Calculations on tetragonal Cu1 Ga2 V1 (P4/mmm, no. 123) with BLYP yield a formation energy of -0.02 eV/atom.
With r2SCAN+D3(BJ), we obtain for monoclinic B1 Cl1 S1 (P2<sub>1</sub>/m, no. 11) a formation energy of -0.77 eV/atom.
With DFT-HSE06, we obtain for tetragonal Ag1 Au2 In3 (P-4m2, no. 115) a formation energy of -0.18 eV/atom.
Calculations on Pd3Ni3Ge2Si (P-62m) with DFT-r2SCAN yield a formation energy of -0.49 eV/atom.
Calculations on orthorhombic Mo1 Ru3 (Pmmn, no. 59) with MS-PBEl (remark: doubtful: it includes the strain energy of another functional's geometry) yield a formation energy of -0.04 eV/atom.
With DFT-HSE06, we obtain for monoclinic Cd1 Cs1 K1 O2 (C2/m, no. 12) a formation energy of -1.02 eV/atom.
Calculations on cubic F6 Rb2 Zn1 (Fm-3m, no. 225) with r2SCAN+SOC yield a formation energy of -2.19 eV/atom.
With optPBE-vdW, we obtain for trigonal Au2 Ga2 Mg1 Sr1 (P-3m1, no. 164) a formation energy of -0.62 eV/atom.